DFT results

We ran ωB97M-V with measured sublimation enthalpies on the reaction MoCp(CO)2(NO)(g) + 3/4 chd(g) → Mo(s) + 3/4 C6H6(g) + CpH(g) + 3/2 CO2(g) + 1/2 HCN(g) + 1/4 N2(g) (chd: 1,3-cyclohexadiene) (remark: this method missed its lab check) and found that its ΔH(298 K) of reaction is -2.72 eV.

We ran ωB97M-V with measured sublimation enthalpies on the reaction Ru(tmm)(CO)3(g) + 5/2 HCHO(g) → Ru(s) + 2 C2H4(g) + 11/2 CO(g) + 3/2 H2(g) (tmm: trimethylenemethane) (remark: this method missed its lab check) and found that its ΔH(298 K) of reaction is 1.22 eV.